PBEsol predicts that a sheet of MoSTe (+1% in-plane biaxial strain) (remark: doubtful) has an electron affinity of 3.6 eV.
PBE+D3(BJ) gives the (10-10) face of wurtzite SiC (21.4 Å thick hydrogen-passivated film) an electron affinity of 2.5 eV.